Simulation summary

the Σ51 (772)[1-10] symmetric tilt grain boundary in bcc Ta by PBEsol + Landauer transport (remark: the same calculation in r2SCAN missed its lab check; may depend on the cell's size) => resistance–area product (RA) 0.750 fΩ m², electron reflection coefficient R (mean) 56.9 %, Landauer conductance per unit area 0.7588 ×10¹⁵ S/m²
wurtzite ZnO with Mg on 66.7% of the cation sites, (0001) film at +2% biaxial strain, one quasi-random Mg32Zn16O48 cell, uniform polarization reversal through the layered hexagonal structure by DFT (LDA) (remark: the same calculation in r2SCAN+rVV10 missed its lab check; real films switch at far lower fields) => Ec,int from the path's maximum slope, forward direction 6.0 MV/cm, theoretical intrinsic coercivity from the steepest slope of the polarization-reversal path, backward 6.1 MV/cm
zinc-blende GaP (F-43m), vacancy of Ga, charge -1, spin 1, about C3v symmetry, nucleus: P with 4 Ga at 2.36 to 2.37 Å, 3.91 Å from the atom with the most spin, mean of 3 alike by hybrid DFT (HSE06) (remark: the isotropic part lacks core polarization) => eigenvalue of A(³¹P) closest to zero 4.04 MHz, ³¹P principal hyperfine coupling constant (intermediate in magnitude) 4.27 MHz, strongest principal phosphorus-31 hyperfine coupling 21.6 MHz
clean AlN(11-20) surface, reaction GaH(g) → GaH* (adsorption of a growth species), slab area 1.07 nm² per cell by r²SCAN+rVV10 (remark: charges from the smooth valence density) => Bader charge of the adsorbed Ga atom 0.48 e, Bader charge of the adsorbed H atom -0.63 e
additional N atom in a-Ti37Al27C36, average over simulation cells, zero-point energy not included by RPBE on rescaled r²SCAN geometries (remark: not checked against measurements; the glass itself settled at a site, which makes this unsure; for H in metallic glasses such barriers are mostly above the measured ones; a learned potential made the glass) => diffusion activation energy 1.52 eV
Ir (Fm-3m), Ti-N pair (Ti on Ir's site and interstitial N), 108-site supercell, 1.87 Å apart, sharing no host neighbours, N beside 3 Ir by PBEsol on rescaled r²SCAN geometries (remark: not checked against measurements) => pair binding energy (positive when binding is favorable) 0.340 eV
monoclinic zirconia, point defect Cl_O, charge 0, spin 1/2, on the O site with 3 Zr at a mean 2.09 Å, about C1 symmetry, nucleus: Zr with 6 O at 2.10 to 2.27 Å and 1 Cl at 2.44 Å, with the most spin by DD-PBE0 on HSE06 geometries => N↑ − N↓ in the atom's Voronoi cell 0.380 electrons
surface step Ir(CH3)F5* + H* → IrF5* + CH4* on the Al/Ir-terminated (110) face of IrAl by harmonic transition-state theory on rev-vdW-DF2 (remark: this method missed its lab check on barriers; only an estimate, as no saddle converged) => lg(kf/s⁻¹) at 200 °C, site-normalised, unit coverages 0.6, lg(kf/s⁻¹) at 300 °C, site-normalised, unit coverages 3.1, lg(kf/s⁻¹) at 400 °C, site-normalised, unit coverages 4.8, base-10 logarithm of the per-site reverse rate constant in s⁻¹ at 300 °C and unit coverages -7.9
interstitial H in amorphous In-Ga-Sn-Zn oxide (In:Ga:Sn:Zn = 2:1:1:2), charge state +1, OH group bound to Ga (1.94 Å) and In (2.16 Å) through O, H···O distance to the next O 1.83 Å by DFT (r2SCAN) (remark: a learned potential made the glass; this method's wavenumbers just missed their lab check) => harmonic O–H stretch wavenumber 3522 cm⁻¹, O-H bond length 0.974 angstrom, QTAIM charge of H 0.60 e
AlN held in the flat h-BN-type structure with 33.3% cation substitution by scandium arranged as complete [0001] columns, Al32Sc16N48 supercell, cell shape and volume relaxed to zero stress by r²SCAN+rVV10 (remark: not checked against measurements) => ΔE relative to wurtzite 108.5 meV per formula unit
cubic boron arsenide (F-43m, No. 216), point defect Sn_B, charge state +1, free-carrier scattering neglected, defect concentration 1 × 10²⁰ cm⁻³ by r²SCAN + T-matrix and Boltzmann transport (remark: this method missed its lab check on dopants that give free carriers) => phonon thermal conductivity at 200 K 177 W/(m K), phonon thermal conductivity at 400 K 119 W/(m K), phonon thermal conductivity at 600 K 96.3 W/(m K)
interstitial N2 in amorphous InGaZnO_x (In:Ga:Zn = 1:4:1), void-adjacent site where it sits as molecular N2 in charge state 0, neither N bonded to a metal, EF at the CBM, relative to N2 gas by hybrid DFT (HSE06) (remark: a learned potential made the glass; not checked against measurements; without dispersion; one site in one model) => defect formation energy E^f[X^q] for q = 0 0.72 eV
F-precovered (14.5 atoms/nm²) Si termination of tetragonal MoSi2(112) with one H adatom added, cell cross-section 1.24 nm^2 by rev-vdW-DF2 (remark: this method missed its lab check on clean surfaces; the surface itself rearranges; the layer has a lower arrangement that the search missed; may include a further rebuilding of the surface) => ΔE_form, H2(g) reference -0.25 eV, E_ads − E_ads(clean surface), positive if weaker 0.27 eV
amorphous oxide of In and Zn in the atomic ratio 1:5, Zn atom (bonded to 4 O; 3.59 Å from the defect) at an O vacancy holding one H (charge -1; as H on metal; the missing O was bonded to 4 Zn; nearest metals Zn at 1.8 Å, Zn at 1.9 Å, Zn at 2.2 Å, Zn at 2.8 Å and Zn at 3.4 Å) by DFT (r2SCAN) (remark: such values missed their lab check; a learned potential made the glass; it may ionize in a larger cell; metals trap two of the electrons, and in HSE06 such forms are almost never as stable as charge +1) => ⁶⁷Zn quadrupole coupling C_Q (eQV_zz/h) -15.6 MHz, electric-field-gradient (EFG) asymmetry η 0.82
Rh2SrGe2 (I4/mmm, No. 139), geometry optimized at the r²SCAN level by DFT-PBEsol => Fermi velocity averaged over the Fermi surface 6.62 ×10⁵ m/s
amorphous 2:1:1 indium-gallium-zinc oxide, Ga atom (bonded to 4 O; 3.52 Å from the defect) at interstitial H (charge +1; as a hydroxyl; nearest metals Ga at 2.3 Å, In at 2.4 Å, Ga at 2.5 Å, Ga at 2.8 Å and In at 3.0 Å) by DFT (r2SCAN) (remark: not checked against measurements; a learned potential made the glass; without the cell's charged background, about 0.2 eV higher per unit of positive charge; with the core hole its sign may differ) => initial-state Ga 1s core-level shift (CLS) from the mean Ga binding energy in the defect-free film 0.26 eV, Ga 1s binding energy shift without final-state effects, relative to the same atom in the absence of the defect 0.02 eV